Computed values

NH3-assisted H2O2 oxidation of the Si-Si bond of the Si model cluster Si(SiH3)2(OH)-SiH3 in aqueous solution, stepwise oxidation mechanism, with 3 additional explicit waters, etchant as a preformed complex at 1 M by LC-ωPBE-D3(BJ)/SMD//B3LYP-D4 (remark: this method missed its lab check) -> maximum Gibbs energy rise from the reactants or any minimum to a later transition state at 25 °C 71.3 kJ/mol, log10 of the pseudo-first-order Eyring rate constant per bond in s⁻¹ at 25 °C and 1 mol/L preassociated etchant 0.3
aqueous cleavage of the Ge-O bond of Ge(OH)3-OSiH3 (a cluster model of SiGe's oxide) by HO2⁻ (keeping its O-O bond), 1 M etchant, 3 more waters treated explicitly, associative channel by r2SCAN-D4/SMD//B3LYP-D4 (remark: this method missed its lab check) -> maximum Gibbs energy rise from the reactants or any minimum to a later transition state at 25 °C 40.9 kJ/mol, log10 k (Eyring, per bond, k in s⁻¹, 25 °C, 1 M etchant) 5.6
attack of HF2⁻, accompanied by NH4⁺, that cleaves the Ga–O bond of Ga(OH)2(H2O)-OGa(OH)2(H2O) (a molecular model of Ga2O3) in water, extra explicit H2O: 3, etchant: 1 mol/L, preassociated, pathway: metal binds incoming ligand first by ωB97M-V/C-PCM//B3LYP-D4 (remark: this method missed its lab check; the metal has fewer neighbors than in many solids, so may react far more easily than its film; the metal may hold too few waters; ωB97M-V's barriers on metals are below measured ones; forms with a further bridge, which can be much lower, were left out) -> maximum Gibbs energy rise from the reactants or any minimum to a later transition state at 25 °C 28.1 kJ/mol, log10 of the pseudo-first-order Eyring rate constant per bond in s⁻¹ at 25 °C and 1 mol/L preassociated etchant 7.9
aqueous-phase peracetic acid oxidation of the Si-Ge bond in a SiH(GeH3)2-GeH3 cluster representing SiGe, 1 M etchant, +3 explicit H2O, multi-step oxidation by PBE0-D3(BJ)/SMD//B3LYP-D4 (remark: this method missed its lab check; ωB97M-V's barriers for Ge and SiGe are far above those from measured etch rates) -> maximum Gibbs energy rise from the reactants or any minimum to a later transition state at 25 °C 106.7 kJ/mol, log10 k (Eyring, per bond, k in s⁻¹, 25 °C, 1 M etchant) -5.9
H3PO4-assisted Si-O hydrolysis step in aqueous etching of SiO2 (modeled by the Si(OSiH3)F2-OSiH3 cluster), 1 M etchant, 3 more waters treated explicitly, associative channel by r2SCAN-D4/SMD//B3LYP-D4 (remark: this method missed its lab check) -> maximum Gibbs energy rise from the reactants or any minimum to a later transition state at 25 °C 50.3 kJ/mol, log10 k (Eyring, per bond, k in s⁻¹, 25 °C, 1 M etchant) 4.0
Si-Si scission by H3PO4(aq) (Si model cluster: Si(SiH3)(OH)2-SiH3), microsolvated by 3 additional H2O, c(etchant) = 1 mol/L, direct path without an adduct by ωB97M-V/C-PCM//B3LYP-D4 (remark: this method missed its lab check) -> maximum Gibbs energy rise from the reactants or any minimum to a later transition state at 25 °C 95.9 kJ/mol, log10 k (Eyring, per bond, k in s⁻¹, 25 °C, 1 M etchant) -4.0
H3O⁺-assisted hydrolysis of SiF3–CH3 (a cluster mimicking low-k organosilica) at the Si–C bond in water, 1 further explicit water, etchant at 1 mol/L, associative path by LC-ωPBE-D3(BJ)/SMD//B3LYP-D4 (remark: this method missed its lab check; with so few waters the separated reactants lie too high, so the etchant seems too reactive) -> maximum Gibbs energy rise from the reactants or any minimum to a later transition state at 25 °C 202.0 kJ/mol, log10 k (Eyring, per bond, k in s⁻¹, 25 °C, 1 M etchant) -22.6
aqueous cleavage of the Al-O bond of Al(OH)2(H2O)-OSi(OH)3 (a cluster model of a silicate of Al) by NH2OH (by its O), extra explicit waters: 3, etchant: 1 M, path: new group binds to the metal first by LC-ωPBE-D3(BJ)/SMD//B3LYP-D4 (remark: this method missed its lab check; the metal has fewer neighbors than in many solids, so may react far more easily than its film; the metal may hold too few waters; ωB97M-V's barriers on metals are below measured ones; forms with a further bridge, which can be much lower, were left out) -> maximum Gibbs energy rise from the reactants or any minimum to a later transition state at 25 °C 54.7 kJ/mol, log10 k (Eyring, per bond, k in s⁻¹, 25 °C, 1 M etchant) 3.2
breaking of the Si-N bond by HF2⁻(aq) in SiN_x modeled as the cluster Si(NH2)2F-NHSiH3, 3 additional explicit water molecules, 1 M etchant, associative pathway, not the lowest path found by DLPNO-CCSD(T)/CBS//B3LYP-D4 plus ωB97M-V/SMD solvation (remark: this method missed its lab check; ωB97M-V's Si-N barriers are far below those from measured etch rates) -> maximum Gibbs energy rise from the reactants or any minimum to a later transition state at 25 °C 74.7 kJ/mol
rupture of the silicon–oxygen bond of the low-k organosilicate model compound Si(CH3)(OH)2-OH by H3PO4 in an aqueous medium, 1 M etchant, 3 more waters treated explicitly, associative channel by r2SCAN-D4/SMD//B3LYP-D4 (remark: this method missed its lab check) -> maximum Gibbs energy rise from the reactants or any minimum to a later transition state at 25 °C 65.5 kJ/mol, log10 k (Eyring, per bond, k in s⁻¹, 25 °C, 1 M etchant) 1.3
H3O⁺-mediated Si–N hydrolysis in the SiN_x cluster model Si(NH2)F2-NH2 in aqueous acid, 1 M etchant, 3 more waters treated explicitly, associative channel by DLPNO-CCSD(T)/CBS//B3LYP-D4 plus ωB97M-V/SMD solvation (remark: this method missed its lab check; another path, with a much lower barrier, may be taken instead; ωB97M-V's Si-N barriers are far below those from measured etch rates) -> maximum Gibbs energy rise from the reactants or any minimum to a later transition state at 25 °C 61.5 kJ/mol, log10 k (Eyring, per bond, k in s⁻¹, 25 °C, 1 M etchant) 2.0
SiH2(NH2)–NHSiH3 + H3PO4 reaction in water (Si–N cleavage, cluster model of H-rich nitride or polysilazane), 1 M etchant, 3 more waters treated explicitly, associative channel by PBE0-D3(BJ)/SMD//B3LYP-D4 (remark: this method missed its lab check; probably overstates the barrier, as another protonated group would leave first; ωB97M-V's Si-N barriers are far below those from measured etch rates) -> maximum Gibbs energy rise from the reactants or any minimum to a later transition state at 25 °C 32.6 kJ/mol, log10 k (Eyring, per bond, k in s⁻¹, 25 °C, 1 M etchant) 7.1